Calculated properties

m-ZrO2, Sc_{Zr}–V_{O} center, charge 0, spin 1/2, on the O site with 3 Zr at a mean 2.09 Å, about C1 symmetry, nucleus: Zr with 7 O at 2.06 to 2.27 Å, 3.4 Å from the atom with the most spin by DFT-HSE06 (remark: not checked against measurements) -> e²qQ/h (⁹¹Zr) -27.1 MHz, asymmetry of the EFG tensor 0.28
ordered Hf0.5Zr0.5O2 (space group Pc), Al_{Hf}–N_{O} center, polar orthorhombic phase, Hf and Zr in alternate (001) planes, charge -1, spin 1/2, on the O site with 2 Hf and 1 Zr at a mean 2.11 Å, about C1 symmetry, nucleus: Zr with 6 O at 2.01 to 2.34 Å and 1 N at 2.25 Å, 2.25 Å from the atom with the most spin by r2SCAN on HSE06 geometries (remark: this charge is never the stable one) -> e²qQ/h (⁹¹Zr) 26.0 MHz, net unpaired spin inside the atomic Voronoi polyhedron -0.006 electrons